DFT results

MgCaAsCl [R-3m] by HSE06+D3 -> calculated energy gap 2.7 eV